First-principles data

DFT (PBE) gives CuGaSeTe(010) surface (Cc) (4.2 Å thick film) a mean distance to the nearest neighbour of 2.425 Å, a distance between the film's outermost nuclei of 2.641 Å and a shortest distance between two atoms of 2.359 Å.
r2SCAN+rVV10 gives a sheet of Bi3SbSeTe5 (Cm) (1 layer) a mean distance to the nearest neighbour of 2.975 Å, a height between the outermost atoms of 7.584 Å, a lattice constant a of 4.305 Å and a lattice constant b of 7.458 Å.